| formula | symmetry | method | G [GPa] | Young's modulus of elasticity [GPa] | experiment |
|---|---|---|---|---|---|
| Li2PrAlO4 | I-42m | LDA | 66 | 172 | - |
| hexagonal RhScTe | #186 | r2SCAN | 32 | 86 | - |
| Cs6Pb5GaBr18 | P-1 | r2SCAN+rVV10 | 7 | 18 | - |
| tetragonal ordered BeGe0.5Si0.5As2 | #82 | r2SCAN | 61 | 146 | - |
| monoclinic ordered Zn7In0.5Ga1.5O10 | #11 | r2SCAN | 47 | 128 | - |
| magnesite (MgCO3) | R-3c | r2SCAN | 72 | 179 | shear modulus 68 GPa (magnesite, single crystal, 298 K, isotropic average), Young's modulus 169.7 GPa (magnesite) |
| rhombohedral Nb6Ba5Cs2O21 | #166 | r2SCAN | 40 | 104 | - |
| hexagonal Re7CN2 | #187 | PBEsol | 236 | 598 | - |
| Ni11Pt2B12 | C2/m | r2SCAN | 80 | 219 | - |
| hexagonal antiperovskite Ba3SbN | P63/mmc | r2SCAN | 13 | 34 | - |
| monoclinic Cu2ZrScAs3 | #11 | r2SCAN | 48 | 126 | - |
| cubic GaCo | #198 | PBEsol | 70 | 185 | - |
| VNiPt2 | P4/mmm | r2SCAN | 113 | 291 | - |
| triclinic NiCr3Ru4B8O24 | #2 | r2SCAN | 109 | 279 | - |
| Ti3Si2 | P4/mbm | r2SCAN | 113 | 271 | - |
| GeTe2 | P-3m1 | r2SCAN+rVV10 | 10 | 28 | - |
| tetragonal ZnZr5Sb2 | #140 | r2SCAN+rVV10 | 61 | 157 | - |
| tetragonal Sn3ZrO8 | #113 | r2SCAN | 97 | 253 | - |
| FeCoGaGe | F-43m | r2SCAN | 67 | 174 | - |
| tetragonal HgW5Ta2Ti | #129 | r2SCAN | 93 | 241 | - |
| triclinic N4H16Rb4NaCd6InF24 | #2 | r2SCAN+rVV10 | 23 | 61 | - |
| tetragonal Rh4SrSi3 | #123 | r2SCAN | 65 | 161 | - |
| orthorhombic Ta4Cu2NaO12 | #71 | r2SCAN | 108 | 272 | - |
| tetragonal MgBaI4 | #88 | r2SCAN+rVV10 | 8 | 21 | - |